Simulation summary

Within DFT (PBE), a (100) slab of Mg3Zn2HgO6 [C2] (9.8 Å thick film) is found to have an ionization potential of 5.94 eV.
A (11-20) slab of A-La2O3 (7.8 Å thick film) was studied in HSE06@PBE, where its ionization potential equals 5.06 eV.